Relaxed structures from a DFT study of these cases:
- an O vacancy with added H near the interface of Al2O3 on cation-terminated In0.5Ga0.5As(001)
- an O vacancy near the interface of Al2O3 on cation-terminated In0.5Ga0.5As(001)

They can include metastable forms and reference structures, such as a clean host or a free molecule. Learned potentials proposed many of the starting structures, and made any amorphous part.

A periodic cell (Al58As48Ga28H3In28O97, charge -1), relaxed in r2SCAN:
262
Lattice="11.849 0 0 0 11.7451 0 0.4268 0.5867 31.418" pbc="T T T"
In 6.519 5.66 0.038
In 0.493 0.122 0.112
Ga 9.069 3.135 0.081
O 7.848 10.608 0.177
Ga 2.686 3.309 0.252
In 11.417 6.628 0.303
In 6.108 0.088 0.485
Ga 2.919 9.172 0.887
Ga 8.959 9.291 0.882
As 4.404 4.737 1.524
As 10.264 4.696 1.65
As 7.663 1.814 1.667
As 1.725 1.671 1.85
As 1.565 7.458 1.838
As 7.548 7.463 1.771
As 10.566 10.773 1.899
As 4.44 10.616 2.038
In 0.07 3.218 3.12
In 5.95 3.269 3.094
Ga 9.047 0.362 3.235
Ga 3.128 6.069 3.2
Ga 8.911 6.054 3.251
In 6.026 8.954 3.312
In 0.105 9.106 3.333
Ga 3.034 0.332 3.425
As 1.73 4.608 4.633
As 7.686 10.516 4.628
As 4.51 1.773 4.726
As 10.355 1.819 4.714
As 7.564 4.607 4.704
As 10.34 7.535 4.675
As 4.372 7.561 4.74
As 1.722 10.521 4.808
In 6.091 0.215 6.142
In 0.145 6.094 6.126
Ga 9.007 9.034 6.134
In 11.93 0.289 6.179
Ga 3.084 3.186 6.163
Ga 8.974 3.198 6.192
In 6.022 6.11 6.188
Ga 3.071 9.045 6.24
As 1.729 1.72 7.631
As 7.663 1.682 7.638
As 4.441 4.624 7.638
As 10.392 4.637 7.616
As 1.711 7.548 7.648
As 7.648 7.585 7.621
As 4.487 10.507 7.629
As 10.364 10.492 7.601
Ga 3.11 0.232 9.076
Ga 9.024 0.195 9.095
In 0.123 3.167 9.128
In 6.058 3.155 9.097
Ga 3.089 6.078 9.102
Ga 9.037 6.103 9.075
In 6.052 9.027 9.128
In 11.951 9.03 9.094
As 7.69 4.618 10.529
As 1.749 10.484 10.506
As 10.413 1.622 10.562
As 4.476 1.681 10.552
As 1.73 4.644 10.577
As 4.492 7.487 10.56
As 10.39 7.536 10.566
As 7.654 10.5 10.57
Ga 3.084 8.966 11.946
Ga 9.037 3.111 11.988
Ga 3.128 3.171 12.007
Ga 8.993 8.983 12.009
In 6.094 0.255 12.059
In 6.125 6.049 12.074
In 12.008 6.109 12.093
In 0.207 11.931 12.053
As 10.427 4.523 13.443
As 4.454 10.421 13.357
As 10.413 10.41 13.415
As 1.8 1.714 13.47
As 7.654 1.756 13.533
As 4.509 4.579 13.51
As 7.694 7.535 13.548
As 1.782 7.591 13.535
Ga 3.143 11.877 14.819
Ga 9.102 11.946 14.815
Ga 9.055 5.912 14.931
In 5.976 9.02 14.932
In 0.262 3.22 15.006
Ga 3.154 6.069 14.983
In 11.87 8.913 15.01
In 5.981 3.117 15.145
As 7.769 10.443 16.209
As 10.436 1.647 16.303
As 1.556 10.668 16.255
As 4.738 1.146 16.44
As 2.13 4.385 16.41
As 10.556 7.143 16.444
As 7.586 4.682 16.51
As 4.552 7.534 16.55
Ga 8.866 8.617 17.453
Ga 2.827 9.01 17.484
Ga 9.073 3.118 17.712
In 0.748 5.908 17.925
In 6.871 6.905 17.92
In 0.252 0.524 18
Ga 3.351 2.042 18.152
O 1.508 7.836 18.195
In 6.795 11.875 18.193
H 9.83 9.472 18.413
O 8.084 1.851 18.709
O 1.53 2.106 18.677
H 10.01 3.918 18.673
O 4.488 3.261 18.977
O 2.615 9.973 19.114
O 3.463 5.896 19.593
O 8.136 10.873 19.577
O 3.777 0.9 19.658
Al 4.819 4.843 19.69
Al 1.206 8.71 19.688
O 0.716 4.741 19.753
O 6.158 6.09 19.765
O 11.081 11.937 19.8
O 5.455 10.496 19.867
Al 9.953 10.513 19.86
O 11.543 9.529 19.974
Al 1.189 3.073 20.121
Al 3.749 10.924 20.099
Al 8.166 1.806 20.472
Al 4.594 2.264 20.617
O 11.885 7.221 20.554
Al 6.947 10.213 20.742
O 6.426 1.614 20.782
O 11.472 2.604 20.855
Al 3.139 6.794 20.992
O 2.345 8.326 21.012
O 2.681 3.136 21.158
O 5.32 3.929 21.156
Al 0.419 5.687 21.193
O 8.554 3.427 21.301
O 9.344 0.905 21.434
Al 6.204 6.9 21.364
O 7.081 8.477 21.35
Al 10.986 8.514 21.421
O 9.492 9.639 21.361
Al 11.249 0.884 21.538
O 3.031 10.748 21.803
Al 10.284 3.396 21.934
Al 6.897 3.909 21.961
O 2.06 5.756 22.039
O 4.556 6.964 22.021
O 4.382 1.252 22.18
O 10.937 5.04 22.194
O 7.162 11.264 22.169
O 1.151 1.049 22.309
O 6.984 5.65 22.392
Al 6.089 0.94 22.512
O 9.871 7.496 22.495
Al 2.142 9.312 22.496
Al 2.81 4.17 22.575
Al 8.476 8.627 22.576
O 0.33 9.106 22.619
Al 2.832 0.553 22.712
Al 8.972 11.496 22.861
O 10.856 11.483 22.973
O 6.701 2.643 23.167
O 10.883 2.475 23.333
Al 10.259 6.114 23.493
O 4.136 4.772 23.583
O 1.438 3.814 23.678
O 2.899 8.18 23.68
Al 0.886 2.105 23.763
Al 3.795 6.624 23.752
O 8.742 9.953 23.785
O 7.594 7.777 23.936
Al 11.801 10.316 23.87
O 8.777 1.094 24.06
Al 7.236 6.091 24.103
O 1.76 10.391 24.156
O 2.72 1.407 24.291
O 8.935 5.257 24.276
O 6.104 0.554 24.386
O 11.713 6.438 24.479
Al 7.286 1.831 24.588
O 5.259 6.814 24.737
Al 1.1 5.182 24.799
Al 10.231 1.729 24.958
Al 2.394 9.049 25.139
O 12.015 1.43 25.219
Al 4.968 4.727 25.206
O 6.745 4.784 25.192
O 2.634 5.914 25.233
Al 8.208 8.995 25.176
O 11.035 9.631 25.307
O 6.354 9.61 25.414
O 9.481 7.632 25.623
Al 8.5 4.191 25.728
Al 3.653 1.509 25.816
Al 11.39 7.84 25.756
Al 6.045 11.293 25.843
O 4.572 3.088 25.924
O 10.199 3.404 25.86
Al 5.401 8.204 25.883
O 7.797 2.567 26.052
O 3.733 8.774 26.249
O 1.252 8.333 26.256
O 9.737 0.553 26.363
O 0.991 4.356 26.366
O 4.531 11.859 26.512
Al 0.718 1.079 26.825
O 8.584 9.755 26.768
Al 10.277 10.558 26.751
O 4.508 5.402 26.904
Al 2.606 5.124 27.032
O 2.371 1.534 27.085
O 11.134 6.591 27.09
Al 9.371 6.687 27.098
O 6.554 7.506 27.085
O 12.098 11.213 27.115
Al 11.386 3.696 27.154
O 6.916 12.091 27.219
O 8.649 5.108 27.264
Al 8.421 1.333 27.409
Al 2.607 8.111 27.624
Al 4.836 3.698 27.713
O 11.549 2.086 27.898
O 1.919 6.468 28.003
Al 5.572 6.371 28.138
Al 7.619 8.873 28.079
O 3.088 3.83 28.207
O 10.822 9.475 28.244
O 4.899 2.125 28.445
Al 5.406 12.145 28.361
O 8.667 2.724 28.537
O 6.211 4.661 28.495
Al 12.109 6.227 28.48
O 8.851 7.495 28.511
O 4.155 7.577 28.455
O 6.047 9.735 28.472
Al 12.233 10.411 28.643
Al 3.065 1.974 28.73
Al 7.948 4.277 28.737
O 11.726 4.521 28.745
O 1.975 9.536 28.719
O 9.228 12.116 28.892
O 3.7 11.926 29.135
Al 10.639 1.352 29.275
Al 9.986 8.505 29.494
Al 5.193 8.587 29.46
O 8.436 9.543 29.556
O 11.445 7.221 29.704
O 6.198 7.147 29.757
Al 3.037 10.498 29.787
Al 8.065 11.198 29.833
O 11.782 11.745 29.77
O 1.713 2.133 29.91
O 6.5 12.056 29.853
Al 0.637 3.541 30.05
O 8.303 4.785 30.448
O 10.889 2.665 30.576
O 4.191 9.409 30.613
H 4.134 3.245 30.684
O 1.506 4.641 31.094
O 10.445 8.826 31.213
O 2.158 10.793 31.277

A periodic cell (Al58As48Ga28H3In28O97, charge +3), relaxed in r2SCAN:
262
Lattice="11.849 0 0 0 11.7451 0 0.4268 0.5867 31.418" pbc="T T T"
In 6.535 5.639 0.035
In 0.488 0.083 0.125
Ga 9.07 3.119 0.093
Ga 2.676 3.297 0.243
O 7.916 10.613 0.157
In 11.438 6.605 0.309
In 6.149 0.054 0.487
Ga 2.926 9.151 0.889
Ga 8.996 9.277 0.877
As 4.403 4.725 1.498
As 10.266 4.686 1.647
As 7.667 1.802 1.669
As 7.559 7.461 1.75
As 1.722 1.662 1.84
As 1.572 7.444 1.842
As 10.577 10.766 1.913
As 4.448 10.61 2.019
In 0.072 3.21 3.105
In 5.946 3.262 3.066
Ga 9.051 0.365 3.228
Ga 3.136 6.058 3.179
Ga 8.911 6.053 3.231
In 6.03 8.947 3.286
In 0.12 9.096 3.325
Ga 3.046 0.336 3.4
As 1.729 4.609 4.617
As 7.682 10.518 4.611
As 4.509 1.784 4.71
As 10.353 1.827 4.708
As 7.559 4.607 4.678
As 10.333 7.544 4.659
As 4.371 7.564 4.721
As 1.731 10.528 4.787
In 6.09 0.226 6.102
In 0.086 0.293 6.136
Ga 3.083 3.198 6.129
In 0.145 6.107 6.081
In 6.02 6.112 6.141
Ga 9.008 9.049 6.101
Ga 8.967 3.215 6.159
Ga 3.074 9.058 6.205
As 1.729 1.728 7.601
As 7.651 1.701 7.615
As 4.432 4.647 7.615
As 10.385 4.664 7.586
As 1.7 7.57 7.619
As 7.639 7.594 7.583
As 4.476 10.535 7.607
As 10.363 10.515 7.582
Ga 9.025 0.231 9.041
Ga 3.1 0.258 9.035
In 6.038 3.17 9.047
Ga 3.078 6.111 9.045
Ga 9.029 6.135 9.013
In 11.97 3.184 9.051
In 6.046 9.043 9.053
In 11.95 9.055 9.05
As 4.455 1.71 10.541
As 10.411 1.672 10.527
As 1.724 4.66 10.526
As 7.676 4.651 10.479
As 4.458 7.548 10.522
As 10.373 7.569 10.536
As 1.727 10.529 10.497
As 7.651 10.514 10.507
Ga 9.032 3.17 11.905
Ga 3.074 9.034 11.902
Ga 8.998 9.048 11.94
In 0.185 0.241 12.012
In 6.091 0.251 11.962
Ga 3.098 3.208 11.954
In 6.091 6.091 11.957
In 11.99 6.112 11.99
As 7.71 1.722 13.424
As 4.526 4.609 13.446
As 10.391 4.59 13.416
As 4.456 10.476 13.361
As 10.379 10.473 13.42
As 1.772 1.774 13.48
As 1.73 7.625 13.456
As 7.654 7.587 13.464
Ga 9.069 6.087 14.832
Ga 3.174 6.156 14.79
Ga 3.123 11.928 14.789
Ga 9.078 11.991 14.845
In 6.069 3.076 14.929
In 11.866 8.949 14.941
In 6.025 9.084 14.881
In 11.86 3.076 14.951
As 1.874 4.559 16.154
As 1.552 10.719 16.219
As 7.756 4.547 16.311
As 4.642 1.377 16.402
As 4.425 7.638 16.422
As 7.506 10.748 16.38
As 10.452 1.517 16.504
As 10.508 7.228 16.538
Ga 9.004 8.961 16.459
Ga 3.215 2.989 17.473
In 5.962 5.868 17.542
Ga 2.759 9.131 17.531
Ga 9.043 3.016 17.797
In 0.566 0.558 18.143
O 4.606 4.062 18.244
O 1.477 7.903 18.221
In 1.597 5.852 18.287
H 8.143 10.657 18.534
O 1.738 2.332 18.629
In 5.955 0.748 18.674
O 7.939 1.806 18.764
H 9.834 3.863 18.836
O 2.547 10.114 19.136
O 8.372 10.532 19.477
O 3.981 0.943 19.717
O 3.289 5.923 19.676
O 6.01 6.071 19.724
Al 1.035 8.703 19.721
Al 4.699 4.862 19.782
O 5.489 10.518 19.833
O 0.77 4.766 19.873
O 11.276 9.453 19.855
O 11.559 11.926 20.034
Al 1.226 3.086 20.14
Al 10.115 10.816 20.21
Al 3.741 10.942 20.158
Al 8.197 1.725 20.51
O 11.906 7.268 20.62
Al 6.989 10.092 20.669
O 6.444 1.425 20.797
O 11.52 2.648 20.866
Al 4.331 2.141 20.971
O 5.292 3.704 20.979
O 2.316 8.374 20.951
Al 3.077 6.857 21.113
O 9.428 0.624 21.188
O 2.758 3.155 21.193
Al 0.374 5.724 21.287
Al 6.204 6.853 21.323
O 7.118 8.402 21.299
O 8.567 3.283 21.372
Al 10.9 8.519 21.451
O 9.494 9.759 21.552
Al 11.422 0.994 21.735
O 3.065 10.695 21.827
Al 10.316 3.427 21.965
Al 6.86 3.797 21.951
O 4.557 6.921 22.007
O 2.03 5.776 22.114
O 7.21 11.127 22.088
O 10.896 5.069 22.247
O 6.907 5.541 22.334
O 1.278 1.064 22.416
O 4.36 1.073 22.379
O 9.829 7.492 22.483
Al 2.133 9.291 22.47
Al 6.107 0.749 22.561
Al 8.429 8.611 22.638
O 0.326 9.162 22.566
Al 2.759 4.195 22.66
Al 9.025 11.339 22.851
O 10.9 11.489 23.017
Al 2.806 12.06 23
O 6.62 2.523 23.123
O 10.935 2.343 23.231
O 4.158 4.721 23.565
Al 10.196 6.162 23.582
O 2.884 8.158 23.642
O 1.401 3.808 23.707
Al 3.775 6.587 23.822
O 8.801 1.078 23.884
Al 1.007 2.08 23.893
O 7.561 7.7 23.913
O 8.706 9.902 23.873
Al 11.823 10.309 23.898
Al 7.171 6.016 24.077
O 1.841 10.439 24.099
O 8.885 5.195 24.225
O 2.72 1.39 24.431
O 6.206 12.148 24.374
Al 7.317 1.747 24.538
O 11.716 6.447 24.472
O 5.271 6.761 24.733
Al 1.076 5.19 24.845
Al 10.228 1.659 24.923
Al 2.431 9.037 25.128
O 12.01 1.396 25.247
Al 4.963 4.65 25.232
O 6.727 4.693 25.157
O 2.639 5.895 25.196
Al 8.172 8.906 25.223
O 11.054 9.59 25.293
O 6.358 9.528 25.421
O 9.489 7.543 25.563
Al 8.505 4.133 25.702
O 10.229 3.372 25.777
Al 11.41 7.826 25.78
Al 3.666 1.471 25.945
Al 5.41 8.138 25.921
Al 6.067 11.208 25.878
O 7.844 2.49 25.979
O 4.576 3.037 25.95
O 1.275 8.327 26.217
O 3.749 8.731 26.224
O 9.695 12.226 26.271
O 1.005 4.321 26.375
O 4.535 11.78 26.496
O 8.594 9.668 26.785
Al 10.263 10.515 26.765
Al 0.706 1.042 26.871
O 4.499 5.357 26.9
Al 11.369 3.658 27.143
Al 2.614 5.075 27.083
Al 9.38 6.638 27.09
O 11.148 6.569 27.083
O 6.589 7.428 27.071
O 12.07 11.173 27.11
O 2.358 1.485 27.161
O 8.671 5.048 27.232
O 6.918 12.046 27.219
Al 8.428 1.273 27.387
Al 2.615 8.087 27.626
Al 4.846 3.655 27.746
O 11.5 2.049 27.882
O 1.912 6.448 27.983
Al 5.59 6.326 28.147
Al 7.627 8.804 28.114
O 3.102 3.791 28.24
O 10.832 9.413 28.227
O 4.902 2.065 28.429
O 4.173 7.541 28.422
O 6.049 9.68 28.444
Al 5.429 12.088 28.4
O 8.657 2.672 28.492
O 6.226 4.618 28.479
Al 12.108 6.188 28.491
O 8.868 7.438 28.508
Al 12.225 10.372 28.649
Al 7.963 4.23 28.732
O 11.72 4.482 28.726
O 1.98 9.509 28.697
Al 3.073 1.931 28.799
O 9.254 12.05 28.826
O 3.722 11.885 29.162
Al 10.632 1.316 29.286
Al 10.003 8.454 29.502
Al 5.192 8.551 29.458
O 8.446 9.49 29.567
O 6.214 7.119 29.738
O 11.444 7.178 29.71
Al 3.033 10.459 29.793
Al 8.103 11.157 29.826
O 11.779 11.711 29.763
O 1.685 2.099 29.923
O 6.536 12.006 29.853
Al 0.617 3.513 30.062
O 8.311 4.75 30.432
O 10.869 2.639 30.569
O 4.184 9.363 30.605
H 4.108 3.204 30.668
O 1.5 4.632 31.07
O 10.483 8.816 31.205
O 2.148 10.753 31.274

A periodic cell (Al58As48Ga28H3In28O97, charge +3), relaxed in r2SCAN:
262
Lattice="11.849 0 0 0 11.7451 0 0.4268 0.5867 31.418" pbc="T T T"
In 6.545 5.614 0.044
In 0.496 0.069 0.118
Ga 9.088 3.1 0.099
O 7.924 10.596 0.142
Ga 2.681 3.295 0.248
In 11.444 6.586 0.312
In 6.158 0.038 0.467
Ga 2.934 9.148 0.886
Ga 9.002 9.262 0.873
As 4.386 4.736 1.509
As 7.65 1.801 1.665
As 10.25 4.689 1.659
As 1.696 1.672 1.841
As 7.543 7.468 1.752
As 1.556 7.462 1.851
As 10.562 10.773 1.913
As 4.437 10.63 2.015
In 0.05 3.219 3.122
In 5.922 3.264 3.073
Ga 9.027 0.371 3.232
Ga 3.108 6.075 3.193
Ga 8.886 6.068 3.244
In 6.009 8.962 3.29
In 0.094 9.107 3.339
Ga 3.021 0.352 3.403
As 1.683 4.642 4.637
As 7.636 10.551 4.628
As 4.461 1.813 4.727
As 10.307 1.854 4.716
As 7.513 4.634 4.686
As 4.328 7.601 4.726
As 10.288 7.577 4.681
As 1.69 10.561 4.797
In 6.035 0.257 6.127
In 11.886 0.327 6.148
In 0.089 6.136 6.111
In 5.964 6.142 6.148
Ga 8.953 9.09 6.126
Ga 3.031 3.235 6.152
Ga 8.916 3.247 6.171
Ga 3.026 9.094 6.219
As 1.655 1.78 7.62
As 7.581 1.757 7.635
As 4.364 4.704 7.64
As 10.303 4.71 7.617
As 1.638 7.622 7.636
As 7.556 7.643 7.597
As 4.403 10.583 7.636
As 10.294 10.579 7.605
Ga 8.931 6.192 9.04
Ga 3.014 0.313 9.062
Ga 8.948 0.299 9.073
In 5.976 3.237 9.073
In 11.893 3.235 9.08
Ga 3.002 6.167 9.078
In 5.962 9.086 9.085
In 11.883 9.114 9.061
As 4.368 1.786 10.546
As 7.564 4.741 10.543
As 10.278 7.645 10.533
As 1.615 10.608 10.532
As 7.571 10.569 10.525
As 10.306 1.766 10.576
As 1.619 4.74 10.554
As 4.352 7.621 10.576
Ga 2.945 9.111 11.947
In 5.989 0.31 11.956
Ga 2.994 3.272 11.957
Ga 8.945 3.291 11.975
In 5.97 6.178 12.046
In 11.855 6.191 12.009
Ga 8.921 9.113 11.965
In 11.893 0.3 12.059
As 7.614 1.781 13.421
As 4.344 10.565 13.369
As 1.642 1.86 13.461
As 4.34 4.701 13.499
As 10.282 4.74 13.53
As 1.508 7.75 13.495
As 7.593 7.679 13.515
As 10.238 10.54 13.5
Ga 3.025 0.317 14.763
Ga 2.878 6.224 14.798
Ga 8.963 0.345 14.91
In 5.933 3.104 14.874
In 6.012 9.247 14.854
In 11.882 3.272 14.983
Ga 8.929 6.223 14.991
In 11.688 9.074 15.092
As 4.318 7.741 16.208
As 1.503 10.802 16.228
As 7.624 4.58 16.324
As 4.45 1.526 16.365
As 1.603 4.847 16.406
As 7.343 10.895 16.427
As 10.408 1.664 16.464
As 10.192 7.555 16.797
In 5.524 5.731 17.153
Ga 3.048 3.152 17.443
Ga 2.751 9.135 17.403
Ga 8.765 9.408 17.599
Ga 8.968 3.073 17.8
In 0.472 0.664 18.076
O 4.634 4.033 18.19
O 1.481 8.002 18.201
In 0.338 6.242 18.305
In 6.04 0.608 18.42
O 1.751 2.303 18.611
O 7.917 1.83 18.757
H 9.716 4.003 18.82
O 2.718 10.082 19.103
O 8.608 10.218 19.305
O 4.15 0.864 19.635
H 7.14 5.713 19.589
Al 1.317 8.993 19.628
Al 4.804 4.792 19.749
O 3.591 5.972 19.663
O 0.863 4.75 19.829
O 6.249 6.027 19.799
O 5.636 10.415 19.792
O 11.476 9.42 19.905
O 11.611 11.883 19.986
Al 1.327 3.089 20.115
Al 3.92 10.894 20.143
Al 10.203 10.723 20.189
Al 8.211 1.668 20.49
O 11.727 7.03 20.469
Al 7.181 10.007 20.557
O 6.485 1.376 20.832
O 11.609 2.605 20.834
Al 4.553 2.04 20.898
O 5.446 3.661 20.924
O 2.268 8.286 20.949
Al 3.151 6.814 21.047
O 9.45 0.533 21.107
O 2.9 3.107 21.131
Al 0.446 5.625 21.283
O 7.24 8.336 21.273
O 8.632 3.22 21.371
Al 11.003 8.397 21.395
Al 6.262 6.873 21.497
O 9.608 9.656 21.534
Al 11.521 0.937 21.681
O 3.128 10.608 21.781
Al 10.392 3.347 21.944
Al 6.94 3.731 21.99
O 4.6 6.965 22.037
O 7.323 11.04 22.01
O 2.106 5.727 22.07
O 4.445 0.971 22.325
O 10.979 4.97 22.277
O 1.362 1.011 22.37
O 6.96 5.481 22.374
Al 6.195 0.642 22.535
O 9.907 7.407 22.485
Al 2.176 9.218 22.472
Al 2.857 4.137 22.605
Al 8.539 8.552 22.621
O 0.374 9.016 22.58
Al 9.099 11.278 22.802
O 10.978 11.414 22.938
Al 2.885 12.003 22.943
O 6.668 2.465 23.149
O 11.014 2.26 23.198
O 4.234 4.693 23.529
Al 10.267 6.077 23.574
O 1.493 3.745 23.663
O 2.923 8.107 23.653
O 8.879 1.016 23.845
Al 3.821 6.548 23.808
Al 1.085 2.014 23.859
O 7.597 7.653 23.867
O 8.777 9.851 23.85
Al 11.853 10.218 23.857
Al 7.251 5.967 24.114
O 1.87 10.377 24.061
O 8.939 5.141 24.234
O 6.302 12.044 24.341
O 2.793 1.323 24.389
Al 7.393 1.661 24.522
O 11.772 6.377 24.476
O 5.311 6.713 24.741
Al 1.144 5.118 24.812
Al 10.294 1.608 24.901
Al 2.465 8.998 25.124
O 12.075 1.348 25.221
Al 5.005 4.633 25.226
O 6.777 4.657 25.188
O 2.7 5.83 25.18
Al 8.211 8.865 25.2
O 11.096 9.539 25.279
O 6.398 9.467 25.407
O 9.512 7.495 25.554
Al 8.553 4.073 25.707
O 10.279 3.318 25.754
Al 11.451 7.771 25.765
Al 3.709 1.438 25.919
O 4.603 3.015 25.934
Al 5.438 8.092 25.928
Al 6.115 11.149 25.868
O 7.896 2.426 25.959
O 1.311 8.283 26.211
O 3.783 8.701 26.224
O 9.744 12.182 26.252
O 1.052 4.27 26.351
O 4.586 11.75 26.465
Al 10.305 10.469 26.748
O 8.628 9.631 26.764
Al 0.746 1 26.856
O 4.535 5.327 26.905
O 2.398 1.45 27.134
Al 11.415 3.62 27.123
Al 2.649 5.037 27.074
O 11.18 6.539 27.081
Al 9.412 6.6 27.087
O 6.62 7.387 27.075
O 12.11 11.132 27.101
O 8.724 4.999 27.231
O 6.96 12 27.204
Al 8.47 1.228 27.372
Al 2.642 8.052 27.625
Al 4.88 3.623 27.734
O 11.537 2.011 27.865
O 1.942 6.409 27.973
Al 7.655 8.771 28.098
O 3.136 3.755 28.231
Al 5.62 6.29 28.155
O 10.858 9.385 28.224
O 4.934 2.03 28.411
O 4.199 7.51 28.423
O 6.071 9.644 28.426
Al 5.458 12.054 28.376
O 8.694 2.633 28.477
O 6.263 4.581 28.475
Al 12.138 6.158 28.492
O 8.895 7.407 28.499
Al 0.401 10.344 28.649
Al 7.999 4.192 28.73
O 11.754 4.447 28.704
O 2.004 9.474 28.696
Al 3.101 1.901 28.779
O 9.282 12.015 28.813
O 3.747 11.852 29.133
Al 10.651 1.295 29.272
Al 10.023 8.427 29.497
Al 5.216 8.524 29.457
O 8.465 9.463 29.551
O 6.235 7.089 29.741
O 11.467 7.149 29.709
Al 3.058 10.434 29.783
Al 8.123 11.131 29.811
O 11.798 11.69 29.755
O 6.554 11.977 29.834
O 1.714 2.074 29.909
Al 0.641 3.485 30.049
O 8.333 4.721 30.429
O 10.889 2.619 30.559
O 4.208 9.343 30.605
H 4.124 3.197 30.686
O 1.507 4.619 31.053
O 10.487 8.793 31.203
O 2.167 10.748 31.257
